[rev-vdW-DF2] one silver atom incorporated substitutionally on the titanium sublattice 4.5 Å beneath the C49-TiSi2(021) surface terminated by silicon, axes a < c < b (remark: the real surface would probably be partly covered by its own adatoms): height of Ag above the clean surface's top atoms = -3.71 Å, displacement of Ag from the lattice site = 0.76 Å, distance from Ag to the nearest Si = 2.48 Å, Bader charge of Ag = -0.35 e, largest displacement of a host atom = 0.63 Å
[r2SCAN+rVV10] InP(110) surface carrying 8.2 adsorbed bromine atoms per nm², with no adsorbates beforehand, 1.47 nm² cell (remark: a rebuilt layer, which a real surface needn't reach; this method missed its lab check on level shifts): shift of the vacuum level from the unmodified surface (against the potential deep in the slab) = 1.62 eV
[DFT-r2SCAN] an extra O atom in amorphous Cu50Ta50, in one cell, at the highest saddle of the easiest endless path, with nearby atoms Ta 1.98, Cu 2.02, Ta 2.06, Ta 2.18, Ta 2.46 Å away (remark: a learned potential made the glass; no mode is imaginary here, as the unstable one also moves the host): vibrational frequency of O in the fixed host (lowest of three modes) = 145 cm⁻¹, vibrational frequency of O in the fixed host (middle of three modes) = 411 cm⁻¹, vibrational frequency of O in the fixed host (highest of three modes) = 581 cm⁻¹
[DFT-HSE06] 4H-SiC, Mg-Al pair (Mg_{Si}–Al_{Si}), 4H polytype, charge 0, spin 3/2, on the hexagonal site of Si and the quasi-cubic site of Si, about Cs symmetry, nucleus: C with 3 Si at 1.86 to 1.87 Å and 1 Mg at 2.12 Å, 3.53 Å from the atom with the most spin: principal ¹³C hyperfine value (smallest in size) = -1.21 MHz, principal ¹³C hyperfine value (middle in size) = -2.24 MHz, principal ¹³C hyperfine value (largest in size) = 43.5 MHz, core-polarization part of the isotropic ¹³C hyperfine coupling = -18.4 MHz
[DD-PBE0 on HSE06 geometries] wurtzite GaN [P63mc], In on Ga's site next to Li on Ga's site, charge 0, spin 1, about C1 symmetry, nucleus: Ga with 4 N at 1.93 to 1.95 Å, 3.32 Å from the atom with the most spin (remark: the isotropic part lacks core polarization): isotropic ⁶⁹Ga hyperfine coupling a = -46.8 MHz, axial ⁶⁹Ga hyperfine coupling b (A∥ = a + 2b) = -0.79 MHz
[HISS] hydrogen interstitial (H_i) in a-InGaZnO4 quenched at a rate of 270 K/ps, 168-atom sample no. 5 (remark: a learned potential made the glass; the activation energy is too high, to judge by measurements): long-range migration barrier from the deepest site (charge +1) = 1.15 eV
[DFT-PBEsol] bare Al(111), band of the C-O stretch of CO bonded to Mo (the higher in wavenumber of 2 such; one mode per cell) at the reacting site after the step Mo(CO)6 → Mo(CO)5* + CO*, 1.1 nm² cell (remark: such values missed their lab check in r2SCAN+rVV10; the product may have lower forms): harmonic wavenumber = 2063 cm-1
[PBEsol ΔSCF on r2SCAN geometries] alpha-SnO [P4/nmm], Y on Sn's site next to a vacancy of Sn, charge -1, atom: O with 2 Sn at 2.12 to 2.25 Å, 1 Y at 2.18 Å and 1 O at 2.62 Å, part of the defect (remark: such values missed their lab check): core-level O 1s binding-energy shift (relative to the perfect crystal) = -0.77 eV